[PBEsol] Ga2AlAs3 in P3m1: theoretical min. direct gap = 0.610 eV
[PBEsol] monoclinic Al2Ga2P3As in Pm, at 2 GPa: volume per atom = 20.4 Å³/atom